When the (11-20) facet of MgCdSTe (space group R3m) (thickness t = 10.8 Å) is calculated with HSE, the ionization potential is 5.81 eV. When the (001) surface of BaAg2GeS4 (space group I222) (11.9 Å film) is calculated with rSCAN, the ionization potential is 5.34 eV. We ran vdW-DF-cx on the (0 0 1) facet of KAuI4 (space group P2_1/c) (thickness t = 20.3 Å) and found that its ionization potential is 5.17 eV. We ran GGA-PBEsol on the (010) surface of CsTlF2 (space group C2/m) (8.3 Å film) and found that its ionization potential is 5.11 eV. We ran GGA-PBEsol on the (1 0 0) facet of BaAg2SnS2Se2 (space group C2) (thickness t = 4.1 Å) and found that its ionization potential is 5.69 eV. When the (0 1 0) facet of Ag2CdSiSeTe3 (space group Cm) (thickness t = 8.8 Å) is calculated with r2SCAN+D3(BJ), the ionization potential is 5.50 eV. When the (100) surface of UO3 (space group P212121) (10.4 Å film) is calculated with N12, the ionization potential is 6.91 eV. We ran N12-SX on a thin film exposing the (110) face of HgZnS2 (around 8 Å in thickness, indices relative to the ordered structure's axes, outermost S exchanged for Te) and found that its ionization potential is 5.66 eV.